First-principles data

With r2SCAN + Landauer transport, we obtain for Mg at the Σ5 (210)[001] symmetric tilt grain boundary in fcc Cu (substituting for Cu, 7.0 solute atoms per nm²) (remark: this method missed its lab check on pure metals' clean boundaries; may not be converged) a Δγ_GB (specific resistance change from the clean GB) of 0.091 fΩ m², an area-specific resistance of 0.232 fΩ m², a mean electron reflectance of 21.2 % and a Landauer conductance per unit area of 0.9126 ×10¹⁵ S/m².
With PBEsol + Landauer transport, we obtain for bcc Mo Σ23 asymmetric GB (40.5°, (5 -14 3)/(-5 -13 6)) with an interstitial C atom (site ranked 2 of 82 from the most stable by a learned potential, 0.66 solute atoms per nm²) (remark: the same calculation in r2SCAN missed its lab check on pure metals' clean boundaries) a Δγ_GB (specific resistance change from the clean GB) of 0.069 fΩ m², an area-specific resistance of 0.960 fΩ m², a mean electron reflectivity seen from the (5 -14 3) grain of 54.9 %, a mean electron reflectivity seen from the (-5 -13 6) grain of 54.4 % and a Landauer conductance per unit area of 0.5694 ×10¹⁵ S/m².
Calculations on the Ni-doped (10-11)[1-210] symmetric tilt grain boundary in hcp Ru (substituting for Ru, 7.6 solute atoms per nm²) with PBEsol + Landauer transport (remark: the same calculation in r2SCAN missed its lab check on pure metals' clean boundaries; may not be converged) yield a Δγ_GB (specific resistance change from the clean GB) of 0.084 fΩ m², an area-specific resistance of 0.368 fΩ m², a mean electron reflectance of 37.3 % and a Landauer conductance per unit area of 1.013 ×10¹⁵ S/m².